Calculated properties

Compound  Case  Theory  Remark  Log10 of the zero-point-corrected forward rate per second (at 125 °C)  Log10 of the zero-point-corrected forward rate per second (at 400 °C)  Log10 of the zero-point-corrected reverse rate per second (at 125 °C)  Log10 of the zero-point-corrected reverse rate per second (at 400 °C)
Si dangling bond back-bonded to three O atoms near the Si(001)/SiO2 interface, model 2  2.6 Å into the amorphous SiO2 from interface 1, total charge 0, reaction: Si-F + H2O → Si-OH + HF  HISS + transition-state theory with a kT/h prefactor  one path at one site in one model; not checked against measurements  -6.2  1.8  2.7  7.1